We ran PBEsol on Co1 Mn1 Sn1 Ti1 [No. 216] and found that its C44 is 107.4 GPa, its Poisson's ratio νH in the Hill approximation is 0.275, its longitudinal wave velocity of the polycrystalline aggregate is 6.245 km/s, its polycrystalline transverse sound velocity is 3.478 km/s and its ΘD (elastic) is 485.0 K.